DFT results

| Compound | System | Theory | Remark | ⁷¹Ga quadrupole coupling C_Q (eQV_zz/h) [MHz] |
|---|---|---|---|---|
| amorphous InGaZnO4 of low density (5.53 g/cm³) | Ga atom (bonded to 4 O; 2.00 Å from the defect) at an O vacancy (charge +2; the missing O was bonded to 1 In, 1 Ga and 1 Zn; nearest metals Ga at 2.0 Å, Zn at 2.1 Å, In at 2.3 Å, Ga at 2.6 Å and Ga at 3.3 Å) | LAK on r²SCAN geometries | such values missed their lab check; a learned potential made the glass; includes a lasting rearrangement of the glass | -14.8 |